{"formula": "TaSSe", "sg": "R3m", "case": "free-standing 2D crystal, 1 monolayer", "xc": "r2SCAN+D3(BJ)", "computed band gap [eV]": 0.00, "experimental value": "bulk TaSSe (1T, P-3m1): band gap 0 eV (a metal, no gap)"}
{"formula": "MgHfNiZn", "sg": "F-43m", "case": "(110) surface plane, film 8.9 angstroms in thickness", "xc": "LDA", "work function [eV]": 4.23}
{"formula": "La6Ru2Zn", "sg": "C2/m", "xc": "PBEsol", "density of states within about 0.2 eV of the Fermi level [states/eV per atom]": 0.981, "shear modulus (Hill average) [GPa]": 16.65, "Young's modulus (Hill average) [GPa]": 44.03, "Poisson's ratio (Hill average)": 0.322, "longitudinal speed of sound in a polycrystal [km/s]": 2.869, "transverse speed of sound in a polycrystal [km/s]": 1.470}
{"formula": "Cs₂PdH₆", "sg": "Fm-3m", "xc": "PBEsol", "formation energy [eV/atom]": -0.29}
{"formula": "Sn₄SbP₂", "sg": "R-3m", "case": "(10-11) surface plane, film 7.0 angstroms in thickness", "xc": "PBEsol", "surface energy [J/m2]": 0.56}
{"formula": "Y3PdAg2", "sg": "P-3m1", "case": "(11-20) surface, 10.0 Å film", "xc": "PBEsol", "surface energy [J/m2]": 1.09}
{"formula": "FeB2", "sg": "P63/mmc", "case": "(10-10) surface, 4.8 Å film", "xc": "MACE-MPA-0 (machine-learned potential)", "surface energy [J/m2]": 2.26}
{"formula": "Hf₄ZrSTe₉", "sg": "Cm", "xc": "r2SCAN+D3(BJ)", "density of states within about 0.4 eV of the Fermi level [states/eV per atom]": 0.195}
{"formula": "NaSr₂LaS₄", "sg": "P2/m", "case": "neutral La antisite on the Sr site (La_Sr) (site 2 of 2), supercell size: 32 atoms", "xc": "N12", "computed widest gap near the Fermi level [eV]": 2.077, "computed gap between filled and empty levels [eV]": 0.000}
{"formula": "Ca₄Cu", "sg": "P-1", "case": "neutral B interstitial (Bᵢ), supercell size: 30 atoms", "xc": "vdW-DF-cx", "density of states within about 0.4 eV of the Fermi level [states/eV per atom]": 0.952}
{"formula": "CsKNa₂SeTe", "sg": "P4mm", "xc": "mBEEF", "energy of mixing from K2Na2SeTe and Cs2Na2SeTe in the P4mm structure [meV/atom]": 9.708}
{"formula": "ZrTiMoPd", "sg": "F-43m", "xc": "EAM (force field)", "remark": "without LO-TO splitting", "highest zone-center phonon [cm-1]": 213}
{"formula": "CsKPdH₆", "sg": "F-43m", "xc": "WC", "formation energy [eV/atom]": -0.27}
{"formula": "La₂AgF₈", "sg": "C2/m", "case": "substitutional Ca on the La site (Ca_La), substitution level 1/6", "xc": "HSE06", "density of states within about 0.4 eV of the Fermi level [states/eV per atom]": 0.160}
{"formula": "MoP₂", "sg": "Cmc2₁", "case": "substitutional F on the P site (F_P) (5-fold site), substitution level 1/24", "xc": "r2SCAN+SOC", "density of states within about 0.4 eV of the Fermi level [states/eV per atom]": 0.296}
{"formula": "InAlPSb", "sg": "Cc", "case": "(010) surface, 4.2 Å film", "xc": "HISS+SOC", "computed band gap [eV]": 2.46}
{"formula": "Sr₂ZrMnO₆", "sg": "Fm-3m", "xc": "PBEsol", "remark": "not the ground state", "largest spin moment on one atom [μB]": 2.457}
{"formula": "Ca₄AgCuN₂", "sg": "Amm2", "case": "(110) surface plane, film 4.3 angstroms in thickness", "xc": "PBEsol", "surface energy [J/m2]": 1.28}
{"formula": "Hf₂Ti₂N₃", "sg": "C2/m", "case": "(001) surface plane, film 10.1 angstroms in thickness", "xc": "HSE06", "computed band gap [eV]": 0.00}
{"formula": "MgInAlO₄", "sg": "Cm", "case": "substitutional Cd on the Al site (Cd_Al) (4-fold site), substitution level 1/4", "xc": "PBEsol+D3(BJ)", "remark": "doubtful: it includes the strain energy of another functional's geometry", "substitution energy [eV]": 5.70}
{"formula": "IrSF", "sg": "R3m", "case": "substitutional Se on the S site (Se_S), substitution level 1/16", "xc": "DD-r2SCANH", "computed widest gap near the Fermi level [eV]": 2.349, "computed gap between filled and empty levels [eV]": 2.349}
{"formula": "Cd4Hg4TeS7", "sg": "P1", "xc": "r2SCAN", "computed band gap [eV]": 0.44}
{"formula": "Ba3Cu2O6", "sg": "I4/mmm", "case": "(101) surface, 3.8 Å film", "xc": "MACE-MPA-0 (machine-learned potential)", "surface energy [J/m2]": 0.69}
{"formula": "MoCr", "case": "(010)-oriented film, film thickness ~11 Å, {110}-oriented with respect to the parent cubic axes, Ta in place of the outermost Cr", "xc": "SOGGA", "density of states within about 0.2 eV of the Fermi level [states/eV per atom]": 0.853}